First-principles data

We ran rev-vdW-DF2 on r2SCAN+rVV10 geometries on free-standing monolayer 1T-PtSe2 with one Pt vacancy and one adsorbed Rh atom (remark: not checked against measurements; may not be converged; a trap on the path costs more to leave; from below, a trap on the path costs more to leave; leaving the opening costs more) and found that its through-layer migration barrier for an atom landing on the upper face, relative to its landing site is 0.02 eV and its permeation barrier through the sheet from the lower side, relative to the adsorption site where the atom lands is 2.85 eV.
We ran r2SCAN+rVV10 on W adatom on freestanding 1H-MoS2 (monolayer, ε = 6% biaxial tension) with one S vacancy on each side, nearest to each other (remark: not checked against measurements) and found that its out-of-plane migration barrier through the layer from the landing site is 1.23 eV.
When one Mo atom on free-standing pristine graphene, at 6% biaxial tension is calculated with HSE06+rVV10 on r2SCAN+rVV10 geometries (remark: not checked against measurements; assumes that the spin changes freely), the out-of-plane migration barrier through the layer from the landing site is 3.39 eV.
We ran RPBE on r2SCAN+rVV10 geometries on K/1H-WS2 free-standing monolayer with two adjacent top-face S monovacancies (one K atom) (remark: not checked against measurements) and found that its through-layer migration barrier for an atom landing on the upper face, relative to its landing site is 10.26 eV and its permeation barrier through the sheet from the lower side, relative to the adsorption site where the atom lands is 10.38 eV.
When single W atom on unsupported 1H-phase MoTe2 monolayer with one substitutional O at an upper-face Te site is calculated with rev-vdW-DF2 on r2SCAN+rVV10 geometries (remark: not checked against measurements; the top is a crossing of two electronic states; assumes that the spin changes freely), the through-layer migration barrier for an atom landing on the upper face, relative to its landing site is 5.00 eV and the permeation barrier through the sheet from the lower side, relative to the adsorption site where the atom lands is 0.69 eV.
We ran HSE06+rVV10 on r2SCAN+rVV10 geometries on one Sn atom on defect-free freestanding single-layer InSe (remark: not checked against measurements) and found that its out-of-plane migration barrier through the layer from the landing site is 1.41 eV.
When one Re atom on defect-free freestanding single-layer InSe is calculated with RPBE on r2SCAN+rVV10 geometries (remark: not checked against measurements; may not be converged; a trap on the path costs more to leave), the out-of-plane migration barrier through the layer from the landing site is 0.13 eV.
When one Ni atom on free-standing monolayer 1H-TaS2 with one S vacancy in the upper face is calculated with r2SCAN+rVV10 on rev-vdW-DF2 geometries (remark: not checked against measurements; noisy, as this method makes the sheet falsely magnetic), the through-layer migration barrier for an atom landing on the upper face, relative to its landing site is 1.69 eV, the permeation barrier through the sheet from the lower side, relative to the adsorption site where the atom lands is 2.24 eV and the penetration barrier through the sheet from the most stable site is 2.24 eV.
We ran r2SCAN+rVV10 on one Cr atom on free-standing monolayer h-BN with a six-atom hole (one ring) (remark: not checked against measurements; the atom falls into the opening, which then holds it; leaving the opening costs more) and found that its out-of-plane migration barrier through the layer from the landing site is 0.00 eV.
We ran r2SCAN+rVV10 on single K atom on unsupported 1H-phase MoSe2 monolayer with one substitutional O at an upper-face Se site (remark: not checked against measurements) and found that its through-layer migration barrier for an atom landing on the upper face, relative to its landing site is 7.65 eV and its permeation barrier through the sheet from the lower side, relative to the adsorption site where the atom lands is 7.06 eV.
When single Li atom on freestanding monolayer h-BN with a divacancy is calculated with HSE06+rVV10 on r2SCAN+rVV10 geometries (remark: not checked against measurements; leaving the opening costs more), the out-of-plane migration barrier through the layer from the landing site is 0.49 eV.
When one Pd adatom on free-standing monolayer 1H-MoS2 with a 21.8° pentagon-heptagon tilt boundary containing S-S bonds is calculated with rev-vdW-DF2 on r2SCAN+rVV10 geometries (remark: not checked against measurements; a trap on the path costs more to leave; assumes that the spin changes freely; leaving the opening costs more), the out-of-plane migration barrier through the layer from the landing site is 0.64 eV.
We ran RPBE on r2SCAN+rVV10 geometries on single Fe atom on unsupported 1H-phase MoS2 monolayer with one substitutional O at an upper-face S site (remark: not checked against measurements) and found that its through-layer migration barrier for an atom landing on the upper face, relative to its landing site is 2.87 eV and its permeation barrier through the sheet from the lower side, relative to the adsorption site where the atom lands is 3.10 eV.
We ran HSE06+rVV10 on r2SCAN+rVV10 geometries on one Rh atom on free-standing monolayer h-BN with a single N vacancy (remark: not checked against measurements; leaving the opening costs more) and found that its through-layer migration barrier for an atom landing on the upper face, relative to its landing site is 4.31 eV and its permeation barrier through the sheet from the lower side, relative to the adsorption site where the atom lands is 4.31 eV.
We ran r2SCAN+rVV10 on a single O atom on pristine freestanding graphene (remark: r2SCAN+rVV10 missed the one such barrier measured; bonds of the sheet break open; the atom probably desorbs more easily than it passes) and found that its sheet-crossing barrier E_b referenced to the landing site is 5.25 eV.
When a single Ni adatom on free-standing pristine monolayer h-BN under 2% biaxial tensile strain is calculated with RPBE on r2SCAN+rVV10 geometries (remark: not checked against measurements), the out-of-plane migration barrier through the layer from the landing site is 5.13 eV.